Computed values

compound  symmetry  functional  remark  result
C12H16N4O6S  P21, no. 4  HSE06 hybrid DFT  -  computed minimum direct band gap 4.37 eV; computed band-gap energy (incl. SOC) 4.34 eV
molybdenite (moly disulfide)  P63/mmc, no. 194  HSE06 hybrid DFT  -  computed minimum direct band gap 2.08 eV; computed band-gap energy (incl. SOC) 1.47 eV
InZn2SbO6  C2/c, no. 15  HSE06 hybrid DFT  -  computed minimum direct band gap 2.99 eV; computed band-gap energy (incl. SOC) 2.88 eV; computed E_g^dir (with SOC) 2.99 eV
Cs3Ho3NpS8  R-3m  HSE06 hybrid DFT  4f levels left out  computed minimum direct band gap 2.85 eV
tilasite (CaMgAsO4F)  -  GW (G0W0@r²SCAN)  -  computed minimum direct band gap 7.78 eV; quasiparticle weight at the valence band maximum 0.80; Z(CBM) 0.85; computed band-gap energy (incl. SOC) 7.78 eV; computed E_g^dir (with SOC) 7.78 eV
ZrCaSiO5  C2/c, no. 15  HSE06 hybrid DFT  -  computed minimum direct band gap 6.29 eV; computed band-gap energy (incl. SOC) 6.27 eV
ZrSm3Rb3Se8  R-3m, no. 166  HSE06 hybrid DFT  4f levels left out  computed minimum direct band gap 2.17 eV
ScLiKCl5  C2/c, no. 15  HSE06 hybrid DFT  -  computed minimum direct band gap 5.23 eV; computed band-gap energy (incl. SOC) 5.23 eV